First-principles data

(101)-oriented α-cristobalite SiO2 with a single-silanol surface concentration of 4.9 × 10¹⁴ cm⁻², C atom (in a molecule with no bond to the surface; bonded to H and 2 C) of intact adsorbed hexafluoroacetylacetone (enol), surface coverage 0.61 nm⁻² by PBEsol ΔSCF on r²SCAN+rVV10 geometries (remark: its lab check passed, but had no case like this) → C 1s XPS binding energy referred to the vacuum level of the surface before adsorption and calibrated to a single measured peak 291.74 eV